DFT results

Formula; Space group; System; Method; Remark; Total magnetization of the cell [μ_B]; Largest atomic spin magnetic moment [μ_B]
Cd3ZnS3Te; P3m1, no. 156; Ga_{Zn} center, sublattice concentration 1/4; r²SCAN+rVV10; doubtful: the moment doesn't fit the electron count, so bands are partly filled on this k-mesh; 0.778; 0.204
ilmenite-type ZnSnO3; R-3; Sc substituting for Sn, 25% Sc; WC; -; 1; 0.066